Calculated properties

## amorphous 2:1:3 indium-gallium-zinc oxide, O atom (bonded to 2 In, 1 Ga and 1 Zn; 3.87 Å from the defect) at an O vacancy holding one H (charge -1; as H on metal; the missing O was bonded to 1 In, 1 Ga and 1 Zn; nearest metals Zn at 1.7 Å, Ga at 1.7 Å, In at 2.3 Å, In at 2.8 Å and Zn at 3.2 Å)
r²SCAN results
remark: not checked against measurements; a learned potential made the glass; it may ionize in a larger cell; metals trap two of the electrons, and in HSE06 such forms are almost never as stable as charge +1; without the cell's charged background, about 0.2 eV higher per unit of positive charge; with the core hole its sign may differ
initial-state ΔBE(O 1s) vs. the O mean in the defect-free film: -0.15 eV
O 1s BE shift (initial state only, same atom, defective minus pristine): 0.03 eV

## transfer of one hydrogen atom from HCOOH* to the surface, leaving HCOO*, on Rh(211) initially covered with 1.7 EtCp groups/nm², supercell area of 1.78 nm²
harmonic transition-state theory on r²SCAN+rVV10//rev-vdW-DF2 results
remark: the same calculation in rev-vdW-DF2 missed its lab check on clean surfaces' barriers; the slab's lower magnetic state isn't used
log₁₀ of the forward rate constant kf (s⁻¹) at 200 °C: 12.0
log₁₀ of the forward rate constant kf (s⁻¹) at 300 °C: 12.2
log₁₀ of the forward rate constant kf (s⁻¹) at 400 °C: 12.3
log10 of the reverse rate coefficient in s⁻¹ per surface site at 300 °C, for unit coverages of the reacting species: 2.8

## bare GaN(10-10), band of the symmetric C-H stretch of CH3 bonded to N (2 modes per cell) at the reacting site after the step SiMe3(NMe2) → SiMe3* + NMe2*, 1.0 nm² surface cell
rev-vdW-DF2 results
remark: the product may have lower forms
bond length averaged over the stretching bonds: 1.110 Å

## extra C atom at an interstitial site near the amorphous Al2O3/amorphous InGaZn4O7 interface, 3.5 Å into the amorphous InGaZn4O7 from interface 2, bonded to 3 O at charge +4, bonded to 1 In + 2 O at charge +2
HSE06 results
remark: one site in one model; includes a wider rearrangement of the stack; not converged with the cell's size; this method missed its lab check
spacing of the (q/q−1) and (q+1/q) charge transition levels, U_eff = ε(q/q−1) − ε(q+1/q), at q = +3: -2.45 eV

## clean monoclinic HfO2(-111) surface, one impact of a neutral 25 eV Ar atom, incidence angle 55° to the normal, impact parameters 1.80 Å (Hf, 1.2 Å below the top) and 1.58 Å (O, 0.4 Å below the top), 0 K
r²SCAN molecular dynamics results
remark: not checked against measurements; one trajectory, not a mean
Ar kinetic energy after reflection: 6.46 eV
E_out/Ein for reflected Ar: 25.8 %
exit angle of the scattered Ar from the surface normal: 49 deg
scattering angle of reflected Ar relative to the incident direction: 82 deg

## thermal ALD of MoSi2 on Mo/Si-terminated tetragonal MoSi2(110) from MoCl5, then SiH4, doses: 10 Pa for 2 s then 100 Pa for 10 s, with 5 s purges
a mean-field microkinetic model on rev-vdW-DF2 (worse than guessing on published processes) results
remark: this model missed its lab check; some by-products' volatility is assumed; by-products leave only because the model's crowding weakens their binding; self-limited growth; the amount may depend on the film's assumed reach
net growth per cycle of molybdenum at a deposition temperature of 300 °C: 0.66 atoms/nm²
net growth per cycle of silicon at a deposition temperature of 300 °C: 1.3 atoms/nm²
net growth per cycle of molybdenum at a deposition temperature of 400 °C: 3.6 atoms/nm²
net growth per cycle of silicon at a deposition temperature of 400 °C: 7.2 atoms/nm²

## monoclinic ZrO2 (space group P21/c), Al on Zr's site next to Cl on O's site, charge 0, on the O site with 3 Zr at 2.05 to 2.16 Å
r²SCAN results
remark: such values missed their lab check
initial-state ΔBE(O 1s) vs. defect-free crystal (single atom at r = 5.4 Å from defect center): 0.22 eV

## vacancy-compensated Er-doped Pca2₁ Hf0.5Zr0.5O2, Er on 6.25% of cation sites and vacancies on 1.56% of O sites, film orientation (111), biaxial strain +2%, one Hf15Zr15Er2O63 SQS, switching path: uniform, via tetragonal
LDA results
remark: the same calculation in r2SCAN+rVV10 missed its lab check; real films switch at far lower fields
forward intrinsic coercive field (maximum-slope estimate from the switching path): 6.9 MV/cm
backward-switching intrinsic Ec, from the steepest gradient of the energy–polarization path: 7.2 MV/cm

## Zn substituting for Al at the Σ5 (310)[001] symmetric tilt grain boundary in θ-CuAl2, boundary loaded with 1.1 solute atoms per nm²
RPBE results
remark: not checked against measurements; may include another fault beside the boundary
segregation energy from the same sort of site in bulk CuAl2 (negative if bound) at the most stable site: -0.17 eV

## dimerized Si(100) (2×1) with a single Br chemisorbed on every dimer atom, one impact of a neutral 25 eV Xe atom, normal-incidence trajectory, lateral offset 0.93 Å from Br (2.1 Å above top) and 0.70 Å from Si (at top), T = 0 K
r²SCAN molecular dynamics results
remark: not checked against measurements; one trajectory, not a mean
broken-bond count in the slab among the atoms that remain, after relaxation: 2
new-bond count of the slab between retained atoms, after relaxing: 2

## Cu2Al3 (space group P-3m1, #164), isolated [2-1-10] nanowire with a diameter of 1.16 nm, made, 30-atom Al18Cu12 repeat unit
RPBE on rescaled r²SCAN geometries results
remark: this method missed its lab check on elements' work functions
WF: 4.19 eV

## anatase TiO2 (space group I41/amd, #141), N_O–Mg_Ti complex, charge 0, spin 1/2, about Cs symmetry, nucleus: Ti with 5 O at 1.77 to 2.06 Å and 1 N at 2.02 Å, 2.02 Å from the atom with the most spin
HSE06 results
remark: the sign means little, as η is near 1
quadrupole coupling constant eQV_zz/h for titanium-47: 38.1 MHz
quadrupole asymmetry parameter: 0.91

## Ge(111), with one F on each top Ge atom, etch step (*Ge)3GeF + Cl2(g) → (*Ge)2GeClF + *GeCl (Cl2 breaking the Ge-Ge back bond), 1.25 nm² cell
RPBE//r²SCAN+rVV10 results
remark: not checked against measurements; a ligand bridges two atoms, which the equation doesn't show; other bonds change too
product energy with respect to the separated reactants: -0.40 eV

## the reaction MoCp(CO)2(NO)* + O* → Mo(CO)2(NO)* + cyclo[CH(O)CHCHCHCH]* on Mo(110) precovered with 4.6 O per nm², 1.75 nm² cell
r²SCAN+rVV10//rev-vdW-DF2 results
remark: the same calculation in rev-vdW-DF2 missed its lab check on clean surfaces' barriers; the clean surface's value is doubtful; only an estimate, as no saddle converged; the clean surface's cell may differ in width; further bonds break past the saddle
change in transition-state energy from the clean surface, with both energies relative to the gas: -0.17 eV

## a-Ga-Zn-O (cation ratio Ga:Zn = 1:1), O atom (neighbours Ga at 1.86 Å (which has 4 O), Ga at 1.86 Å (3 O), Zn at 2.01 Å (4 O); 2.89 Å from the defect) at an O vacancy holding one H (charge 0; as H on metal; the missing O was bonded to 2 Ga and 1 Zn; nearest metals Ga at 1.8 Å, Ga at 1.8 Å, Ga at 3.5 Å, Zn at 3.6 Å and Zn at 3.6 Å)
LAK on r²SCAN geometries results
remark: not checked against measurements; a learned potential made the glass; this form is never the stable one in HSE06
¹⁷O Fermi contact term: -87.0 MHz
principal ¹⁷O hyperfine coupling constant of smallest magnitude: -74.0 MHz
¹⁷O hyperfine coupling Ayy (intermediate-magnitude principal value): -74.0 MHz
principal value of A(¹⁷O) with the largest magnitude: -113 MHz

## rutile GeO2 (space group P42/mnm), Mn on Ge's site, charge -1, spin 2, about D2h symmetry, nucleus: Mn with 6 O at 1.92 to 2.04 Å, part of the defect and with the most spin
DD-PBE0 on HSE06 geometries results
remark: transition-metal guests' couplings missed their lab check; the orbital term is left out, and may be large
A_iso(⁵⁵Mn): -135 MHz
dipolar part T of the ⁵⁵Mn hyperfine interaction (A∥ = a_iso + 2T): 34.4 MHz

## α-cristobalite SiO2(101) surface with 4.9 single silanol groups per nm², band of the bend of OH bonded to In and Si (one mode per cell) at the reacting site after the step In-O-H* + HfCl4 → In-O-HfCl3* + HCl (earlier: InMe3 binds at O-H and loses Me as CH4, then H2O replaces the grafted group's Me with OH, releasing CH4 (twice)), 1.6 nm² surface cell
PBEsol results
remark: not checked against measurements; another conformer than in r2SCAN+rVV10; the product may have lower forms
integrated IR absorption intensity per cell, polarised along the surface normal: 47 km/mol

## w-GaN with 8.33% P on the anion sublattice, σ = 0, Ga48P4N44 supercell, monodomain
LDA results
remark: not checked against measurements
elastic tensor component C11: 334 GPa
elastic tensor component C12: 127 GPa
elastic tensor component C13: 93 GPa
elastic tensor component C33: 378 GPa
elastic tensor component C44: 88 GPa

## BN (space group F-43m), C on B's site next to C on B's site, charge -1, spin 1/2, about C1 symmetry, nucleus: B with 4 N at 1.55 to 1.61 Å, 2.65 Å from the atom with the most spin
PBEsol on HSE06 geometries results
remark: this charge is never the stable one; the sign means little, as η is near 1
e²qQ/h for ¹¹B: 0.45 MHz

## CoCp(CO)2 adsorbed on bare TiN(111), ending in Ti, undissociated, 1.08 molecules/nm²
r²SCAN+rVV10 results
remark: partly dissociated, with a bond stretched by over 18%; may include a change of the slab's magnetic state; the slab's magnetism is unchecked; the slab's magnetism is probably much exaggerated
surface deformation energy: 0.63 eV
distortion energy of the adsorbate, E_dist,ads: 11.76 eV
adsorbate-surface interaction energy relative to the deformed fragments: -20.13 eV
nonlocal dispersion contribution to the adsorption energy: -0.95 eV

## Cr(CO)5(NH3) → Cr(CO)4(NH3) + CO (gas phase)
PBE0-D3(BJ)//ωB97X-D3(BJ) results
remark: not checked against measurements
bond dissociation energy (BDE) at 0 K: 1.64 eV

## amorphous 5:1:6 indium-gallium-zinc oxide, In atom (bonded to 6 O; 2.66 Å from the defect) at interstitial H (charge +1; as a hydroxyl; nearest metals In at 2.6 Å, In at 2.7 Å, In at 2.7 Å, Zn at 2.9 Å and Ga at 2.9 Å)
HSE06 on r²SCAN geometries results
remark: such values missed their lab check, which had only other elements; a learned potential made the glass; includes a lasting rearrangement of the glass
C_Q (e²qQ/h) of ¹¹⁵In: 298 MHz

## elementary step MoOBr* → MoBr* + O* on the Si-terminated (110) surface of Mo3Si at a preadsorbed Si coverage of 17.7 nm⁻², supercell area of 1.35 nm²
harmonic transition-state theory on r²SCAN+rVV10//rev-vdW-DF2 results
remark: the same calculation in rev-vdW-DF2 missed its lab check on clean surfaces' barriers; the surface itself rearranges; the saddle has no imaginary mode on a rigid slab; the search may have missed a lower arrangement of the layer
log₁₀ of the forward rate constant kf (s⁻¹) at 200 °C: 4.9
log₁₀ of the forward rate constant kf (s⁻¹) at 300 °C: 6.2
log₁₀ of the forward rate constant kf (s⁻¹) at 400 °C: 7.2

## heavily doped Si (Fd-3m) with Be substituting for 1.56% of the host atoms (7.7×10²⁰ cm⁻³), periodic neutral impurities, r2SCAN lattice of the undoped host, spin-orbit coupling neglected
TASK on r²SCAN geometries results
remark: not checked against measurements
hole Fermi energy Ev − EF of the undoped host at equal hole density in the rigid-band approximation: 0.445 eV
DOS at the Fermi level in the rigid-band approximation (undoped host, same hole density): 5.7e+21 per eV per cm³

## InGaZnO4 (space group P2/m, #10), O_i–O_i complex, no cation disorder, net spin moment per supercell 1 μB in charge state -1 and 0 μB in charge state -2
HSE06 results
remark: one charge is never the lowest (negative U); the pair isn't bound at some charges
(-/2-) level relative to the valence band maximum: 2.02 eV
(-/2-) level's depth below the conduction band minimum: 1.00 eV

## Gd impurity replacing Hf at the 180° DW on (110) in the polar o-phase (Pca2_1) of Hf0.5Zr0.5O2, tetragonal pattern inverted, polar layers in register, layer-ordered cations alternating along c, defect in charge state -1 at (0, 0, 0) (non-polar parent cell), wall coverage 1 per 74 Å²
r²SCAN+rVV10 results
shortest gadolinium bond at the most stable domain-wall position: 2.19 Å
Bader charge of Gd at its most stable site at the domain wall: 2.20 e
minimum Gd bond length in the lower-energy domain: 2.18 Å
AIM charge of Gd (Bader partitioning) in the domain of lowest energy: 2.20 e

## cubic diamond (C), Tc_C, charge +1, spin 1, about Td symmetry, nucleus: Tc with 12 C at 1.84 to 2.58 Å, part of the defect and with the most spin
DD-PBE0 on HSE06 geometries results
remark: not checked against measurements
⁹⁹Tc quadrupole coupling χ = eQV_zz/h: 0.00 MHz

## I elimination from adsorbed SiH2I2 to adsorbed SiH2I on Si-terminated IrSi(011) (lattice axes b < a < c) carrying 5.1 F/nm², supercell area of 1.57 nm²
RPBE//rev-vdW-DF2 results
remark: the clean surface's value is doubtful
change in transition-state energy from the clean surface, with both energies relative to the gas: 1.00 eV

## ZrSi2 (space group Cmcm), O migration by the interstitial mechanism
r²SCAN results
remark: not checked against measurements; an unconverged hop may be higher
classical energy barrier to three-dimensional migration (no ZPE): 1.42 eV
activation barrier for 3D migration including zero-point vibrational energy: 1.40 eV

## activated complex [Hf(N(CH3)2)4·SiHCl3]‡ of the gas-phase silylation to Hf(N(CH3)2)3(SiCl3) + HN(CH3)2, via the spin-singlet route
ωB97X-D3(BJ) results
H···N separation in the nascent bond: 1.35 Å
Mayer bond order of the forming H-N bond: 0.27

## (0001)-oriented beta-Si3N4 with surface concentrations of 6.0 NH2/nm2 and 6.0 NH/nm2, reaction N-SiHCl2* + N → N-SiCl2* + NH (hydrogen abstraction by a radical; following N-H* + SiHCl3 → N-SiHCl2* + HCl; the grafted Si is bonded to one NH of the surface), cell area 1.50 nm²
RPBE//r²SCAN+rVV10 results
remark: not checked against measurements
ΔE‡ relative to the adsorbed reactants: 0.29 eV
ΔE‡ relative to separated reactants: 0.32 eV
reverse energy barrier from the product state before desorption: 0.29 eV
overall activation energy (maximum energy increase from any state to any later state, including desorption): 0.32 eV

## vacancy-compensated Nd-doped Pca2₁ ZrO2, Nd on 6.25% of cation sites and vacancies on 1.56% of O sites, one Zr30Nd2O63 quasi-random supercell as a single-domain (001) film, equibiaxial strain of -2%, Voigt axes set with 1 on the long axis and 3 on the polarization vector counted from the fluorite structure
r²SCAN+rVV10 results
remark: not checked against measurements
substrate-clamped piezoelectric constant d33,f in the out-of-plane direction: -3.53 pm/V